compound; symmetry; case; functional; remark; result
cubic TaNbWMo; F4̄3m; -; SevenNet-l3i5 (machine-learned potential); -; lowest zone-center optical phonon frequency (negative if imaginary) 114.9 cm^-1
orthorhombic C₂Cl₄N₃P; Cmcm; (001) in-plane biaxial strain of +0.5%; rVV10; -; calculated bandgap 3.49 eV
orthorhombic ordered BaSi₁.₅Ge₀.₅; Imm2; -; DFT-PBEsol; -; ΔE_f -0.43 eV per atom
Zr5Ge; P-62m; -; OFR2; -; N(E) within ~0.2 eV of E_F 0.956 states/eV per atom
W2ZnC; R-3m; -; SevenNet-0 (machine-learned potential); "doubtful: it relaxed to a cell whose proportions differ from the given one's by over 8%; without LO-TO splitting"; ω_max(Γ) 680 cm^-1
orthorhombic VGe₂; Fddd; -; PBEsol+DMFT; -; "maximum long-time d-shell magnetic moment in the paramagnetic phase 0.339 μ_B; largest equal-time local magnetic moment of any d shell 1.919 μ_B; quasi-particle mass in units of the bare band mass 1.312"
tetragonal NpNi₂Ge₂; I4/mmm; -; DFT-r2SCAN; -; "N(E) within ~0.4 eV of E_F 1.083 states/eV per atom; largest single-site spin moment (m_max) 3.666 μ_B"
tetragonal Mn₃Pt₁₂Cu; P4/mmm; -; DFT-PBEsol; -; mean atomic volume 14.4 A^3/atom